Relaxed structures from a DFT study of an In vacancy near the interface of Al2O3 on In-terminated InP(001)

They can include metastable forms and reference structures, such as a clean host or a free molecule. Learned potentials proposed many of the starting structures, and made any amorphous part.

A periodic cell (Al58H2In55O98P48, charge -2, net moment 1 μB), relaxed in r2SCAN:
261
Lattice="11.8136 0 0 0 11.8136 0 0.3338 0.4991 31.6408" pbc="T T T"
In 6.448 5.726 0.002
In 0.501 0.14 0.079
In 8.983 3.07 0.147
O 7.898 10.861 0.1
In 2.759 3.324 0.231
In 11.504 6.308 0.16
In 6.071 0.05 0.429
In 8.926 9.24 0.911
In 2.932 9.095 1
P 4.521 4.763 1.539
P 7.416 1.79 1.694
P 10.29 4.657 1.686
P 1.547 1.722 1.814
P 1.358 7.411 1.833
P 7.315 7.495 1.753
P 10.649 10.788 1.855
P 4.553 10.644 2.028
In 8.972 0.318 3.212
In 11.823 3.203 3.194
In 5.898 3.285 3.15
In 3.064 6.074 3.225
In 8.847 6.101 3.256
In 0.05 9.114 3.319
In 2.978 0.335 3.393
In 5.978 8.995 3.374
P 4.551 1.78 4.734
P 10.378 1.778 4.747
P 1.553 4.617 4.681
P 7.389 4.643 4.732
P 10.367 7.583 4.704
P 7.514 10.571 4.671
P 4.427 7.58 4.775
P 1.561 10.556 4.785
In 6.015 0.226 6.183
In 11.856 0.248 6.213
In 3.012 3.179 6.234
In 8.893 3.208 6.246
In 0.078 6.122 6.177
In 5.949 6.121 6.247
In 8.936 9.091 6.215
In 3.005 9.088 6.288
P 1.545 1.692 7.686
P 7.455 1.691 7.694
P 4.479 4.644 7.701
P 10.413 4.67 7.67
P 1.517 7.587 7.694
P 7.443 7.62 7.668
P 4.525 10.579 7.668
P 10.402 10.565 7.678
In 3.03 0.21 9.186
In 8.956 0.237 9.2
In 5.969 3.168 9.189
In 11.878 3.177 9.187
In 2.988 6.098 9.193
In 8.94 6.153 9.167
In 5.968 9.087 9.177
In 11.854 9.075 9.187
P 4.498 1.695 10.644
P 7.475 4.654 10.606
P 4.497 7.573 10.611
P 1.519 10.556 10.625
P 7.462 10.552 10.62
P 10.423 1.707 10.66
P 1.524 4.647 10.663
P 10.412 7.587 10.664
In 6.024 0.242 12.118
In 6.006 6.118 12.112
In 2.955 9.006 12.068
In 8.909 9.064 12.127
In 0.149 0.292 12.201
In 2.934 3.085 12.162
In 9.036 3.303 12.164
In 11.798 6.031 12.227
P 4.494 10.484 13.433
P 7.525 1.754 13.543
P 4.527 4.598 13.524
P 10.376 10.568 13.55
P 1.523 7.572 13.618
P 7.473 7.562 13.622
P 1.42 1.843 13.735
P 10.558 4.485 13.77
In 3.018 12.04 14.784
In 5.994 3.15 15.05
In 3.008 5.984 15.022
In 5.945 9.099 14.979
In 8.964 0.278 15.067
In 9.081 6.071 15.061
In 11.695 8.972 15.063
P 1.52 4.343 16.297
P 1.444 10.645 16.275
P 4.698 1.362 16.372
P 7.267 10.718 16.435
P 4.552 7.518 16.489
P 7.535 4.533 16.577
P 10.504 7.45 16.705
P 10.359 1.123 17.027
In 3.062 2.773 17.53
In 2.906 9.085 17.527
In 8.84 9.101 17.493
In 6.41 6.385 17.862
In 8.923 2.901 18.103
In 1.587 5.697 18.292
In 6.062 0.311 18.373
O 1.469 7.754 18.389
In 0.905 11.768 18.508
O 7.313 8.066 18.585
O 1.583 1.905 18.843
O 7.721 1.388 19.149
O 4.366 3.303 19.129
O 2.59 10.359 19.209
H 9.559 3.968 19.313
O 8.544 10.228 19.382
O 3.31 5.963 19.672
O 4.367 0.675 19.766
O 5.538 10.148 19.787
O 0.756 4.586 19.931
O 6.016 5.844 19.923
Al 0.852 8.364 19.869
Al 7.075 9.266 19.862
Al 4.594 4.795 19.952
O 11.145 9.218 19.954
Al 1.12 2.868 20.23
Al 10.012 10.678 20.312
Al 3.935 10.845 20.27
O 11.596 11.634 20.267
Al 4.354 2.224 20.713
Al 7.919 1.425 20.93
O 11.828 7.087 20.871
O 11.401 2.447 21.002
O 2.266 8.36 21.008
O 6.215 2.2 21.137
O 2.576 2.908 21.25
Al 3.075 6.834 21.168
O 9.502 0.491 21.314
Al 0.434 5.502 21.384
O 7.118 8.243 21.378
Al 6.177 6.712 21.489
O 4.717 4.048 21.562
Al 10.811 8.428 21.619
O 8.492 3.073 21.702
O 9.477 9.698 21.738
Al 11.349 0.776 21.804
O 3.153 10.67 21.967
Al 10.227 3.256 22.092
Al 6.679 3.685 22.116
O 2.11 5.656 22.136
O 4.527 6.92 22.122
O 7.263 11.962 22.128
O 10.861 4.917 22.336
O 4.238 1.197 22.35
O 6.887 5.457 22.537
Al 2.113 9.294 22.547
O 1.202 0.907 22.574
Al 3.047 4.066 22.574
O 9.736 7.432 22.653
Al 8.336 8.633 22.716
O 0.288 9.158 22.653
Al 5.915 1.091 22.788
Al 8.907 11.502 22.983
Al 2.827 12.148 22.991
O 10.789 11.534 23.284
O 10.933 2.358 23.455
O 6.442 2.704 23.576
Al 10.177 6.026 23.605
O 1.564 3.744 23.75
O 2.813 8.105 23.723
O 4.106 4.743 23.87
O 8.433 10.024 23.922
Al 0.984 2.061 23.95
Al 3.755 6.559 23.962
Al 11.751 10.29 24
O 8.757 1.132 24.131
O 7.521 7.733 24.055
Al 7.159 6.035 24.238
O 1.761 10.356 24.233
O 8.872 5.215 24.437
O 2.748 1.243 24.546
O 6.082 0.451 24.577
O 11.647 6.371 24.56
Al 7.265 1.751 24.786
Al 1.117 5.115 24.849
O 5.243 6.855 24.853
Al 10.231 1.639 25.062
Al 2.349 8.966 25.206
Al 8.104 8.973 25.324
O 12.019 1.443 25.409
Al 4.992 4.54 25.376
O 6.725 4.783 25.417
O 2.549 5.972 25.366
O 10.947 9.582 25.4
O 6.298 9.584 25.609
O 9.388 7.616 25.767
Al 8.456 4.142 25.888
Al 11.303 7.779 25.856
O 10.145 3.328 25.972
Al 5.357 8.171 26.046
Al 6.034 11.266 26.045
Al 3.65 1.394 26.058
O 4.573 2.958 26.128
O 7.755 2.514 26.24
O 1.193 8.319 26.349
O 3.674 8.75 26.331
O 0.991 4.29 26.434
O 9.681 0.477 26.472
O 4.523 11.815 26.747
O 8.542 9.743 26.917
Al 10.22 10.536 26.875
Al 0.716 0.982 26.988
O 4.455 5.323 26.992
Al 2.577 5.091 27.126
Al 11.366 3.592 27.227
O 11.056 6.54 27.181
Al 9.29 6.655 27.238
O 6.53 7.461 27.233
O 12.026 11.18 27.227
O 2.355 1.441 27.308
O 8.607 5.059 27.433
O 6.895 12.098 27.401
Al 8.384 1.301 27.576
Al 2.556 8.094 27.718
Al 4.775 3.643 27.884
O 11.503 1.999 28.036
O 1.89 6.433 28.089
Al 5.522 6.328 28.247
Al 7.628 8.87 28.266
O 3.034 3.798 28.355
O 10.783 9.431 28.407
Al 12.051 6.138 28.544
O 4.123 7.553 28.508
Al 5.357 12.165 28.532
O 4.854 2.074 28.619
O 6.125 4.628 28.625
O 6.059 9.689 28.634
O 8.532 2.685 28.749
O 8.813 7.482 28.664
O 11.644 4.434 28.806
O 1.973 9.529 28.832
Al 0.381 10.373 28.761
Al 3.037 1.922 28.941
Al 7.855 4.264 28.901
O 9.196 12.134 29.022
O 3.662 11.945 29.338
Al 10.644 1.23 29.414
Al 5.136 8.55 29.56
Al 9.992 8.411 29.675
O 11.445 7.115 29.796
O 8.456 9.555 29.765
O 6.082 7.087 29.914
O 11.777 11.716 29.888
Al 2.993 10.5 29.964
Al 8.031 11.225 29.991
O 6.43 12.038 30.011
O 1.711 2.156 30.133
Al 0.551 3.503 30.168
O 8.106 4.847 30.6
O 10.893 2.496 30.714
O 4.134 9.361 30.703
H 4.253 3.016 30.841
O 1.274 4.754 31.175
O 10.376 8.468 31.421
O 2.088 10.832 31.423

A periodic cell (Al58H2In55O98P48, charge -2, net moment 1 μB), relaxed in r2SCAN:
261
Lattice="11.8136 0 0 0 11.8136 0 0.3338 0.4991 31.6408" pbc="T T T"
In 6.461 5.716 0.005
In 0.511 0.135 0.077
In 8.991 3.05 0.135
O 7.892 10.849 0.102
In 2.767 3.307 0.221
In 11.507 6.299 0.157
In 6.067 0.045 0.421
In 8.928 9.233 0.904
In 2.944 9.089 1.01
P 4.524 4.758 1.536
P 7.417 1.783 1.69
P 10.292 4.647 1.681
P 1.551 1.719 1.817
P 1.361 7.406 1.833
P 7.32 7.489 1.756
P 10.65 10.783 1.852
P 4.559 10.645 2.035
In 5.902 3.282 3.14
In 8.973 0.314 3.202
In 11.829 3.204 3.185
In 3.07 6.072 3.217
In 8.855 6.096 3.248
In 0.053 9.113 3.312
In 2.98 0.335 3.39
In 5.986 8.993 3.369
P 4.551 1.784 4.733
P 10.378 1.78 4.738
P 1.555 4.62 4.678
P 7.391 4.644 4.726
P 10.37 7.583 4.7
P 7.516 10.572 4.671
P 4.43 7.583 4.77
P 1.56 10.56 4.782
In 6.013 0.229 6.173
In 11.855 0.256 6.202
In 3.013 3.186 6.226
In 8.894 3.209 6.232
In 0.085 6.129 6.167
In 5.955 6.128 6.233
In 8.939 9.089 6.205
In 3.012 9.097 6.275
P 1.539 1.704 7.679
P 7.454 1.696 7.683
P 4.483 4.657 7.691
P 10.408 4.682 7.657
P 1.522 7.601 7.683
P 7.443 7.627 7.667
P 4.524 10.587 7.666
P 10.399 10.571 7.667
In 3.025 0.224 9.175
In 8.938 0.227 9.181
In 5.97 3.177 9.169
In 11.87 3.196 9.166
In 3.007 6.127 9.174
In 8.943 6.162 9.159
In 5.971 9.099 9.173
In 11.865 9.096 9.17
P 4.501 1.708 10.623
P 10.424 1.695 10.625
P 1.538 4.665 10.627
P 7.465 4.672 10.601
P 4.505 7.591 10.618
P 10.406 7.62 10.649
P 1.518 10.574 10.621
P 7.453 10.562 10.631
In 6 0.257 12.121
In 2.956 3.116 12.131
In 8.951 3.19 12.099
In 6 6.129 12.129
In 2.966 9.04 12.07
In 8.924 9.098 12.143
In 0.129 0.294 12.198
In 11.895 6.129 12.155
P 4.5 4.629 13.527
P 4.452 10.543 13.456
P 7.489 1.74 13.57
P 10.376 4.68 13.574
P 1.536 7.619 13.631
P 7.491 7.576 13.618
P 10.356 10.613 13.576
P 1.387 1.914 13.667
In 2.941 0.29 14.826
In 5.963 9.162 14.97
In 5.956 3.172 15.052
In 2.999 6.018 15.06
In 11.718 9.045 15.075
In 8.997 0.351 15.158
In 9.015 6.114 15.208
P 1.488 4.452 16.349
P 1.372 10.758 16.338
P 4.654 1.401 16.386
P 4.551 7.592 16.438
P 7.27 10.762 16.437
P 10.499 1.824 16.537
P 7.455 4.561 16.611
P 10.532 7.494 16.72
In 2.892 9.151 17.446
In 3.006 2.824 17.547
In 8.815 9.105 17.485
In 6.324 6.421 17.88
In 11.998 0.5 18.105
In 8.884 2.887 18.117
In 6.015 0.295 18.413
In 1.463 5.807 18.38
O 1.496 7.843 18.367
O 7.288 8.078 18.567
O 1.503 1.984 18.805
O 7.716 1.339 19.145
O 4.345 3.283 19.136
O 2.561 10.078 19.332
H 9.405 3.952 19.381
O 8.571 10.199 19.362
O 3.274 5.946 19.693
O 4.283 0.625 19.761
Al 1.196 8.805 19.794
O 5.55 10.165 19.79
O 5.974 5.845 19.923
Al 7.084 9.261 19.871
O 0.73 4.583 19.958
Al 4.559 4.778 19.966
O 11.324 9.305 19.99
O 11.492 11.758 20.082
Al 1.104 2.881 20.248
Al 10.05 10.634 20.289
Al 3.891 10.78 20.287
Al 4.326 2.189 20.712
O 11.906 7.084 20.834
Al 7.911 1.397 20.933
O 11.383 2.45 21.021
O 6.199 2.166 21.121
O 2.325 8.339 21.127
Al 3.051 6.793 21.206
O 9.484 0.46 21.333
O 2.567 2.889 21.253
Al 0.423 5.523 21.399
O 7.127 8.218 21.368
Al 6.167 6.697 21.501
O 4.713 4.021 21.569
Al 10.932 8.382 21.557
Al 11.334 0.754 21.737
O 8.477 3.041 21.717
O 9.528 9.617 21.672
O 3.15 10.658 22.003
Al 10.212 3.249 22.119
Al 6.66 3.657 22.108
O 7.253 11.94 22.136
O 2.107 5.617 22.181
O 4.521 6.878 22.15
O 4.229 1.19 22.35
O 10.865 4.898 22.356
O 6.889 5.43 22.529
O 1.182 0.887 22.552
Al 3.042 4.034 22.596
O 9.804 7.412 22.644
Al 2.144 9.269 22.633
Al 8.406 8.589 22.679
O 0.325 9.137 22.689
Al 5.904 1.067 22.789
Al 8.912 11.498 22.985
Al 2.814 12.148 22.984
O 10.8 11.507 23.246
O 10.914 2.365 23.491
O 6.435 2.677 23.571
Al 10.197 6.015 23.613
O 1.568 3.704 23.772
O 2.849 8.092 23.801
Al 0.947 2.036 23.939
O 4.113 4.713 23.884
O 8.47 9.99 23.885
Al 3.766 6.532 23.974
O 7.55 7.704 24.027
Al 11.754 10.274 24.003
O 8.755 1.101 24.152
Al 7.179 6.008 24.226
O 1.766 10.34 24.285
O 8.888 5.194 24.441
O 2.739 1.222 24.542
O 6.076 0.432 24.581
O 11.663 6.348 24.584
Al 7.259 1.734 24.786
Al 1.126 5.084 24.858
O 5.258 6.826 24.867
Al 10.224 1.628 25.081
Al 2.36 8.962 25.264
Al 8.12 8.953 25.294
O 12.011 1.403 25.409
Al 5.001 4.528 25.388
O 6.736 4.761 25.414
O 2.56 5.932 25.389
O 10.955 9.568 25.412
O 6.308 9.56 25.594
O 9.397 7.596 25.764
Al 8.459 4.125 25.892
Al 11.315 7.759 25.862
Al 3.652 1.376 26.047
O 10.142 3.305 26
Al 5.365 8.151 26.047
Al 6.037 11.242 26.044
O 4.578 2.941 26.137
O 7.754 2.494 26.243
O 1.199 8.298 26.391
O 3.689 8.728 26.384
O 9.684 0.46 26.491
O 0.991 4.266 26.451
O 4.526 11.797 26.746
O 8.542 9.722 26.904
Al 10.223 10.515 26.878
Al 0.722 0.959 26.986
O 4.465 5.304 27.01
Al 2.58 5.067 27.132
Al 11.369 3.571 27.242
O 11.056 6.521 27.19
Al 9.292 6.639 27.235
O 12.033 11.16 27.241
O 2.36 1.423 27.304
O 6.521 7.449 27.251
O 8.602 5.046 27.437
O 6.898 12.075 27.405
Al 8.382 1.286 27.582
Al 2.561 8.061 27.755
Al 4.781 3.623 27.893
O 11.518 1.977 28.047
O 1.894 6.4 28.11
Al 5.519 6.312 28.266
Al 7.624 8.853 28.255
O 3.038 3.774 28.366
O 10.779 9.418 28.416
Al 12.051 6.117 28.549
Al 5.356 12.142 28.526
O 4.859 2.053 28.629
O 6.124 4.613 28.649
O 4.117 7.519 28.561
O 6.054 9.679 28.631
O 8.812 7.468 28.66
O 8.525 2.671 28.759
O 11.638 4.415 28.822
Al 0.384 10.349 28.769
Al 3.04 1.9 28.934
Al 7.855 4.253 28.905
O 1.972 9.502 28.863
O 9.195 12.122 29.035
O 3.659 11.925 29.334
Al 10.653 1.203 29.417
Al 5.146 8.54 29.573
Al 9.986 8.395 29.673
O 11.446 7.1 29.799
O 8.449 9.538 29.764
O 6.105 7.085 29.926
O 11.782 11.691 29.901
Al 2.997 10.485 29.976
Al 8.026 11.208 29.99
O 6.425 12.018 30.012
O 1.725 2.138 30.143
Al 0.559 3.484 30.17
O 8.117 4.838 30.605
O 10.904 2.47 30.721
O 4.15 9.358 30.719
H 4.284 2.989 30.866
O 1.28 4.733 31.182
O 10.373 8.452 31.421
O 2.103 10.829 31.44

A periodic cell (Al58H2In55O98P48, charge -1), relaxed in r2SCAN:
261
Lattice="11.8136 0 0 0 11.8136 0 0.3338 0.4991 31.6408" pbc="T T T"
In 0.508 0.131 0.076
In 8.987 3.063 0.141
O 7.898 10.857 0.109
In 2.764 3.31 0.218
In 11.515 6.297 0.157
In 6.069 0.047 0.427
In 8.928 9.229 0.903
In 2.938 9.086 0.997
P 4.525 4.755 1.518
P 7.416 1.788 1.681
P 10.294 4.649 1.677
P 7.317 7.486 1.742
P 1.553 1.714 1.807
P 1.363 7.402 1.823
P 10.654 10.779 1.836
P 4.554 10.639 2.022
In 5.9 3.283 3.126
In 8.976 0.313 3.174
In 11.828 3.197 3.172
In 3.073 6.065 3.196
In 8.853 6.095 3.237
In 0.055 9.109 3.294
In 2.982 0.332 3.379
In 5.984 8.99 3.352
P 7.527 10.569 4.638
P 4.558 1.78 4.714
P 10.378 1.767 4.715
P 1.561 4.612 4.65
P 7.391 4.637 4.71
P 4.431 7.574 4.744
P 10.374 7.58 4.681
P 1.562 10.551 4.764
In 6.034 0.225 6.135
In 0.093 6.119 6.132
In 11.852 0.243 6.174
In 3.017 3.183 6.197
In 8.897 3.195 6.203
In 5.95 6.118 6.207
In 3.011 9.079 6.246
In 8.945 9.093 6.175
P 1.537 1.699 7.638
P 10.428 4.656 7.614
P 7.448 7.622 7.621
P 4.545 10.572 7.609
P 7.459 1.69 7.665
P 4.477 4.653 7.67
P 1.534 7.576 7.658
P 10.411 10.558 7.654
In 3.045 0.214 9.081
In 5.97 3.178 9.135
In 11.891 3.19 9.141
In 8.955 6.145 9.075
In 5.966 9.075 9.12
In 11.873 9.061 9.137
In 8.962 0.236 9.152
In 2.995 6.099 9.169
P 7.467 4.695 10.536
P 1.594 10.529 10.538
P 4.454 1.723 10.564
P 10.433 1.712 10.611
P 1.527 4.653 10.646
P 10.45 7.528 10.589
P 4.507 7.576 10.592
P 7.456 10.542 10.567
In 5.944 0.232 11.977
In 0.261 0.304 12.04
In 9.039 3.361 12.048
In 8.915 8.988 11.979
In 2.937 3.102 12.14
In 6.017 6.132 12.086
In 2.976 9 12.057
In 11.817 6.025 12.227
P 7.405 1.828 13.344
P 10.511 10.461 13.287
P 4.49 10.525 13.43
P 4.546 4.607 13.506
P 1.531 7.597 13.63
P 7.52 7.574 13.596
P 1.408 1.833 13.688
P 10.537 4.459 13.738
In 9.098 0.361 14.393
In 2.992 0.246 14.8
In 6.079 9.223 14.899
In 3.089 6.054 15.01
In 5.979 3.147 15.054
In 9.081 6.037 15.056
In 11.681 9.008 15.064
P 1.614 4.39 16.276
P 1.37 10.717 16.336
P 4.704 1.337 16.383
P 4.653 7.648 16.449
P 7.527 4.499 16.597
P 7.406 10.832 16.609
P 10.514 7.435 16.674
P 9.33 12.036 16.814
In 3.077 2.772 17.543
In 2.883 9.086 17.491
In 8.89 9.049 17.582
In 8.78 2.518 17.841
In 6.401 6.379 17.885
In 1.595 5.686 18.304
O 1.474 7.75 18.384
In 5.975 12.096 18.46
O 7.317 8.043 18.631
H 10.121 3.206 18.686
In 1.077 11.695 18.679
O 1.556 1.906 18.832
O 7.617 1.359 19.217
O 4.364 3.278 19.154
O 2.66 10.316 19.233
O 8.556 10.195 19.427
O 3.311 5.951 19.675
O 4.303 0.66 19.814
O 5.562 10.165 19.835
O 0.742 4.585 19.928
O 6.01 5.827 19.938
Al 0.839 8.32 19.876
Al 7.086 9.252 19.904
Al 4.589 4.776 19.97
O 11.168 9.229 19.971
Al 1.101 2.866 20.234
Al 10.019 10.681 20.345
Al 3.958 10.817 20.344
O 11.596 11.658 20.292
Al 4.326 2.215 20.763
O 11.799 7.066 20.866
Al 7.899 1.42 20.973
O 11.394 2.457 21.021
O 2.248 8.334 21.015
O 6.185 2.187 21.188
Al 3.07 6.814 21.181
O 9.493 0.485 21.331
O 2.557 2.899 21.259
Al 0.419 5.487 21.396
O 7.112 8.23 21.407
Al 6.17 6.7 21.51
O 4.695 4.039 21.583
Al 10.809 8.419 21.638
O 8.485 3.082 21.682
O 9.484 9.683 21.755
Al 11.335 0.797 21.856
O 3.151 10.636 21.995
Al 10.216 3.251 22.116
Al 6.66 3.678 22.146
O 2.093 5.641 22.135
O 4.518 6.91 22.131
O 7.252 11.956 22.16
O 4.216 1.166 22.388
O 10.848 4.909 22.352
O 1.203 0.892 22.596
Al 3.026 4.058 22.594
O 6.872 5.446 22.557
Al 2.103 9.262 22.562
O 9.735 7.419 22.665
Al 8.34 8.621 22.74
O 0.285 9.139 22.673
Al 5.899 1.081 22.827
Al 8.897 11.497 23.013
Al 2.811 12.104 23.044
O 10.78 11.518 23.301
O 10.927 2.32 23.451
O 6.439 2.698 23.607
Al 10.167 6.02 23.629
O 2.805 8.088 23.736
O 1.553 3.735 23.764
O 4.096 4.731 23.886
O 8.433 10.013 23.938
Al 0.997 2.046 23.977
Al 3.75 6.547 23.992
Al 11.749 10.28 24.016
O 8.749 1.132 24.146
O 7.524 7.722 24.072
O 1.768 10.356 24.234
Al 7.14 6.031 24.262
O 8.86 5.203 24.445
O 6.075 0.442 24.601
O 2.736 1.23 24.578
O 11.646 6.362 24.57
Al 7.257 1.741 24.818
Al 1.111 5.107 24.87
O 5.251 6.852 24.856
Al 10.226 1.627 25.082
Al 2.352 8.963 25.218
Al 8.104 8.961 25.343
O 12.014 1.436 25.425
Al 4.99 4.505 25.386
O 6.719 4.768 25.432
O 2.545 5.964 25.379
O 10.948 9.571 25.412
O 6.3 9.573 25.617
O 9.393 7.603 25.774
Al 8.454 4.133 25.898
Al 11.305 7.771 25.869
O 10.147 3.321 25.971
Al 3.648 1.374 26.086
O 4.575 2.932 26.14
Al 5.36 8.162 26.059
Al 6.032 11.249 26.065
O 7.756 2.508 26.264
O 3.677 8.743 26.335
O 0.992 4.277 26.448
O 1.195 8.312 26.356
O 9.678 0.466 26.481
O 4.518 11.791 26.764
O 8.544 9.731 26.931
Al 10.22 10.526 26.891
Al 0.713 0.974 27.005
O 4.457 5.304 26.993
Al 2.58 5.077 27.141
Al 11.361 3.584 27.237
O 11.06 6.527 27.187
Al 9.294 6.643 27.247
O 6.539 7.446 27.233
O 12.026 11.17 27.231
O 2.352 1.428 27.329
O 8.613 5.047 27.441
O 6.895 12.09 27.408
Al 8.385 1.289 27.594
Al 2.558 8.083 27.725
Al 4.78 3.628 27.896
O 11.496 1.991 28.044
O 1.893 6.422 28.096
Al 5.529 6.314 28.248
Al 7.633 8.856 28.279
O 3.039 3.786 28.369
O 10.785 9.421 28.414
O 4.13 7.539 28.502
Al 5.357 12.15 28.544
O 4.857 2.059 28.627
O 6.13 4.614 28.63
Al 12.055 6.127 28.551
O 6.062 9.676 28.633
O 8.818 7.47 28.673
O 8.544 2.674 28.767
O 11.641 4.425 28.815
O 1.976 9.518 28.833
Al 0.384 10.363 28.766
Al 7.86 4.252 28.908
Al 3.041 1.91 28.958
O 9.196 12.118 29.028
Al 10.64 1.221 29.424
O 3.664 11.935 29.353
Al 5.139 8.538 29.559
Al 10 8.398 29.682
O 11.453 7.11 29.797
O 8.458 9.541 29.78
O 6.09 7.078 29.909
O 11.779 11.708 29.889
Al 2.995 10.487 29.967
Al 8.033 11.211 30.001
O 6.433 12.022 30.015
O 1.711 2.148 30.142
Al 0.55 3.494 30.175
O 8.112 4.843 30.6
O 10.896 2.485 30.723
O 4.136 9.347 30.701
H 4.261 2.985 30.843
O 1.279 4.747 31.176
O 10.384 8.452 31.427
O 2.087 10.817 31.423
In 6.788 6.217 31.636
